Calculated properties

1. zinc telluride/indium arsenide heterojunction grown on InAs(110): HSE06 with spin–orbit coupling (remark: this method failed a lab check: barrier for electrons) electron barrier from the first layer into the second -1.57 eV
2. pyrite-type ruthenium ditelluride (100)/cubic barium stannate (100) junction: r2SCAN+rVV10 work of separation 0.595 J/m², shortest distance across 2.08 Å, interface dipole -0.0427 eV
3. niobium disulfide–1L-HfS2 interface: r2SCAN+rVV10 unrelaxed work of separation 0.258 J/m², spacing 3.27 Å, work function of the contact 6.29 eV, change of vacuum level on adding the sheet -0.122 eV
4. C2/c Y2SiO5(10-1) on Pa-3 MgSe2(100): r2SCAN+rVV10 with HSE06 band edges valence offset (film less substrate) -3.18 eV, conduction offset (film less substrate) 0.713 eV
5. cubic potassium selenide (111)/cubic barium oxide (100) junction: r2SCAN+rVV10 work of separation 0.276 J/m², shortest distance across 2.88 Å, interface dipole -0.150 eV
6. hexagonal carbon (0001)/cubic cesium hydride (100) junction: r2SCAN+rVV10 shortest distance across 3.47 Å, interface dipole 1.26 eV
7. PbFCl-type calcium hydride bromide (001) on top of cubic silicon (100): r2SCAN+rVV10 with HSE06 band edges valence offset (film less substrate) -1.71 eV, conduction offset (film less substrate) 2.33 eV
8. CaFe2O4-type strontium yttrium oxide (100) on top of hexagonal molybdenum ditelluride (0001): r2SCAN+rVV10 with HSE06 band edges valence offset (film less substrate) -0.464 eV, conduction offset (film less substrate) 3.63 eV